DFT results

Q: What does SevenNet-l3i5 (machine-learned potential) give for Sn4CdSe5 [I4/m, No. 87]?
A: The G_VRH is 20.68 GPa, the modulus of elasticity (Hill average) is 54.34 GPa, the Poisson's ratio νH in the Hill approximation is 0.314, the speed of sound (longitudinal, polycrystalline) is 3.547 km/s, the polycrystalline transverse sound velocity is 1.848 km/s and the ΘD (elastic) is 205.4 K.